Simulation summary

crystal, symmetry, case, functional, remark, result
CaO, Fm-3m, "in shear on (001) along [110], other stresses relaxed", r2SCAN, -, shear-induced dilatation at 1.4% shear strain 0.0 %; shear-induced dilatation at 3.5% shear strain 0.0 %; shear-induced dilatation at 7% shear strain -0.1 %; shear-induced dilatation at 10.5% shear strain -0.3 %; shear-induced dilatation at 14% shear strain -0.5 %; shear-induced dilatation at 17.5% shear strain -0.7 %
NbAl3, I4/mmm, "D022 structure, under a constant hydrostatic pressure of 4 GPa, in tension along [001], other stresses relaxed, stress and strain counted from the hydrostatic state", r2SCAN, past the first instability in r2SCAN, dilatation at 17.5% applied strain in tension 14.1 %; dilatation at 20% applied strain in tension 16.2 %; dilatation at 22.5% applied strain in tension 18.3 %; dilatation at 25% applied strain in tension 20.4 %; dilatation at 27.5% applied strain in tension 22.5 %; dilatation at 30% applied strain in tension 24.6 %